## Mn substituting for Si at the coincidence interface of tetragonal WSi2(110) with Ti-terminated TiN(111), one solute atom per 0.71 nm², matched at 4:9 surface cells, rotated by 0.2°, TiN strained by 1.2% and 0.4%
r²SCAN results
remark: not checked against measurements; an idealized interface, with no sites tried inside the TiN; the conductor would break within itself first
E_seg^FS, substitutional solute from bulk WSi2 to the WSi2 fracture surface (negative = bound): -1.42 eV